First-principles data

Task: estimate the r2SCAN+rVV10 result for the etch step (*O)3SiF + ClF3(g) → (*O)2SiF2 + *OClF2 (ClF3 breaking the Si-O back bond) on (101) surface of α-cristobalite SiO₂ with 4.9 fluorine atoms per square nanometer (1.63 nm² cell) (remark: charges from the smooth valence density).
Answer: Bader effective charge of the reacting Si atom at the reaction's saddle point 3.28 e, Bader effective charge of the reacting O atom at the reaction's saddle point -1.44 e, Bader effective charge of the reacting Cl atom at the reaction's saddle point 1.26 e and Bader effective charge of the reacting F atom at the reaction's saddle point -0.72 e